AgAl in P-6m2 by GGA-PBE → theoretical band gap 0.00 eV
rhombohedral Sb in R-3m, +1% biaxial strain in the (0001) plane by r²SCAN → theoretical band gap 0.00 eV [experimental value: unstrained Sb (amorphous): band gap = 0.1 eV]
rock-salt LaP, at 8 GPa by rSCAN → theoretical band gap 0.00 eV
TiMoC in P3m1 by GGA-PBE → theoretical band gap 0.00 eV